First-principles data

Q: What does DFT-PBE give for CaZn2O3 (space group P3m1)?
A: The hole mass (harmonic mean over directions) is 1.085 m_e.

Task: estimate the DFT-r2SCAN result for ScCu2GaO4 (space group P-3m1) (remark: doubtful).
Answer: hole mass (harmonic mean over directions) 1.907 m_e

Q: What does DFT (LDA) give for Pb3HfTi2O9 (space group Pmm2) (remark: doubtful)?
A: The hole mass (harmonic mean over directions) is 0.469 m_e.

Q: What does DFT-PBEsol give for caustic soda (NaOH) (space group Pbcm) (-0.75% biaxial strain in the (010) plane) (remark: doubtful)?
A: The hole mass (harmonic mean over directions) is 1.348 m_e.

Task: estimate the r2SCAN+D3(BJ) result for PbHgSe2 (space group R3m).
Answer: hole mass (harmonic mean over directions) 0.487 m_e

Task: estimate the DFT-PBE result for InAlSb2 (space group P3m1).
Answer: hole mass (harmonic mean over directions) 0.098 m_e

Task: estimate the GLLB-SC result for In3AlP3As (space group P3m1).
Answer: hole mass (harmonic mean over directions) 0.222 m_e

Q: What does DFT-PBEsol give for Ga6P4SbAs (space group Cm)?
A: The hole mass (harmonic mean over directions) is 0.146 m_e, the shear modulus (Hill average) is 46.65 GPa, the Young's modulus (Hill average) is 116.0 GPa, the Poisson's ratio (Hill average) is 0.243 and the Vickers hardness (empirical estimate) is 7.045 GPa.